Calculations on the (100) surface of CaBe2N2 (I4/mcm) (11.1 Å film) with PET-OMat-S+D3(BJ) (machine-learned potential) yield a surface energy per unit area of 2.9 J/m².
With PBEsol, we obtain for HgZn2Te3 (I-4m2) a cell volume per atom of 30 Å³ per atom.
With SG4, we obtain for the (100) Al5PAsSb3 surface (Imm2) (8.4 Å thick film) a calculated energy gap of 0.5 eV.
Calculations on Ga2InPt3La3 (Amm2) with PBEsol yield a formation energy from the elements of -1.0 eV per atom.
Calculations on the (110) AlHfC2 surface (P4/mmm) (13.5 Å thick film) with PBEsol yield a surface energy per unit area of 1.4 J/m².
With SG4, we obtain for Cs3Na5Te8 (Cm) (remark: doubtful: the cells may differ in a second way, such as a distortion that only some of them made, so their differences needn't come from the stated change) a cell volume per atom of 37 Å³ per atom.
Calculations on the (110) Pt3Rh5 surface (P4/mmm) (5.7 Å thick film) with optB88-vdW (remark: doubtful) yield a density of states within about 0.2 eV of the Fermi energy of 1.632 states/eV per atom.
Calculations on Sc8MnFeAl6 (I4/mmm) with r²SCAN yield a formation energy from the elements of -0.4 eV per atom.
Calculations on MnPbZn2O6 (R3) with PBEsol yield a density of 7.471 g cm⁻³, a mean NN distance of 1.947 Å, a unit-cell parameter a of 5.222 Å, a c-axis length of 13.80 Å and a mean bond length at the Zn site for 6-fold coordination of 2.127 Å.
With PBEsol, we obtain for Cd substituting for Au in Ti2VAu (P4/mmm) (1 in 8) a ΔE_sub of 1.1 eV.
With HISS, we obtain for a thin film exposing the (100) face of IrCaP (with a thickness of about 8 Å, orientation given in the ordered crystal's own axes) a calculated energy gap of 0.0 eV.
Calculations on selenium-site arsenic (site 2 of 4) in RuTa3Se8 (Cm) (sublattice concentration 1/16) with HSE06 yield a density of states within about 0.4 eV of the Fermi energy of 0.307 states/eV per atom.